{"formula": "pristine Ru(0001)", "case": "surface Ru atom (bonded to H and 9 Ru; level with the adsorbate-free surface's top heavy atom; one of 2 alike) beside the adsorbed product of the step Et* → CH2=CH2* + H* (earlier: Et is adsorbed alone), surface concentration Γ = 0.99 nm⁻²", "xc": "r2SCAN+rVV10", "remark": "the product may have lower forms", "bond length Ru-H [Å]": 1.90, "shortest bond length Ru-Ru [Å]": 2.58, "longest bond length Ru-Ru [Å]": 2.80}